Calculations on the reaction O-H* + Hf(NEtMe)4 → O-Hf(NEtMe)3* + HNEtMe (Hf(NEtMe)4 = tetrakis(ethylmethylamido)hafnium) on dried amorphous SiO2 with 1.4 × 10¹⁴ free OH/cm² and strained, exposed surface Si (1.45 nm² surface unit cell, gas-phase pressure of 10 Pa) with transition-state theory on HSE06-D3(BJ)//r2SCAN+rVV10 (remark: r2SCAN+rVV10 missed its lab check on sticking probabilities; no saddle was found; one patch of a glass that a learned potential made; the path is probably at a poor site; the slab has a lower form; with estimated vibrations) yield a log10 of the net rate per site in s⁻¹ at 150 °C, ignoring competing reactions of -3.5, a log10 of the net rate per site in s⁻¹ at 250 °C, ignoring competing reactions of -0.1, a log10 of the net rate per site in s⁻¹ at 350 °C, ignoring competing reactions of 2.1 and a log10 of the net rate per site in s⁻¹ at 450 °C, ignoring competing reactions of 3.5.